First-principles data

rev-vdW-DF2 run on orthorhombic Sn2CGe in Pmm2 (remark: doubtful: it relaxed to a cell whose proportions differ from the given one's by over 8%) finished: density of states within about 0.2 eV of the Fermi level = 0.322 states/eV per atom, mean Fermi velocity = 7.035 10⁵ m/s